First-principles data

At the PET-MAD-S 1.6 (machine-learned potential) level, WCaF6 (space group P312) shows an enthalpy of formation of -3.1 eV/atom.
According to MACE-MPA-0 (machine-learned potential), Mg2SrH6 (space group P4/mmm) has a bulk modulus B_0 of 40 GPa.
At the HSE12 level, AlTaZrC (space group P-3m1) (remark: doubtful: it includes the strain energy of another functional's geometry) shows a relative total energy (P63mc phase taken as zero) of 40.39 meV atom⁻¹.
According to SG4, Li2Ca2SbBi (space group P-6m2) has a Hill shear modulus of 30.22 GPa, a Young's modulus E in the Hill approximation of 71.20 GPa, a C11 of 88.47 GPa, a C12 of 18.11 GPa, a C13 of 20.86 GPa and a C33 of 47.39 GPa.
According to rMS-RPBEl, Bi2TeO6 (space group Ccce) has a V/N of 15 Å³/atom.
According to DFT-r2SCAN, Sb3Se2 (space group R-3m) has a lowest q = 0 optical phonon frequency ν_opt (minus sign if imaginary) of 30.31 cm⁻¹.
According to TPSS, ZnZr2Ti (space group P4/mmm) has a DOS within ~0.2 eV of E_F of 1.225 states/eV per atom and an average electron speed at the Fermi level of 2.593 10⁵ m/s.
According to MACE-MPA-0 (machine-learned potential), Nb3P2 (space group P4/mbm) (remark: without LO-TO splitting) has a top zone-centre optical mode of 354 cm⁻¹.
At the DFT (LDA) level, SrPb4Se5 (space group Immm) shows a V/N of 28 Å³/atom.
At the DFT (LDA) level, magnesium gallium selenide (space group P-42m) shows a lowest q = 0 optical phonon frequency ν_opt (minus sign if imaginary) of 74.42 cm⁻¹.
According to DFT-PBEsol, Ga2In2PAs3 (space group P3m1) (at 6 GPa) has a lowest q = 0 optical phonon frequency ν_opt (minus sign if imaginary) of 31.34 cm⁻¹.
At the PET-OMAD-S (machine-learned potential) level, orthorhombic lead dibromide shows a Hill shear modulus of 5.87 GPa, a Young's modulus E in the Hill approximation of 16.04 GPa, a ν_H of 0.366, a speed of sound (longitudinal, polycrystalline) of 2.022 km/s, an aggregate shear-wave velocity V_S of 0.931 km/s and a θ_D^el of 100.5 K.
According to DFT-r2SCAN, ZnCa3O4 (space group Cmmm) has a unit-cell parameter a of 6.557 angstrom, a unit-cell parameter b of 9.385 angstrom, a unit cell dimension c of 3.303 angstrom, a theoretical density of 4.078 g/cc, a mean distance to the closest neighbouring atom of 2.306 angstrom and a shortest Zn–neighbor distance in the first coordination shell of 2.259 angstrom.
At the PBEsol+DMFT level, Nb2W2TiC5 (space group P3m1) shows a largest long-lived d-shell local moment in the paramagnetic state of 0.127 Bohr magnetons, a max. instantaneous d moment of 1.659 Bohr magnetons and an effective mass enhancement of 1.056.
According to HISS, MoWHfTa (space group F-43m) has a DOS within ~0.2 eV of E_F of 0.962 states/eV per atom and an average electron speed at the Fermi level of 6.310 10⁵ m/s.
At the SevenNet-l3i5 (machine-learned potential) level, LaScS2 (space group R-3m) (on the lattice of LaYS2) shows a lowest q = 0 optical phonon frequency ν_opt (minus sign if imaginary) of 73.15 cm⁻¹.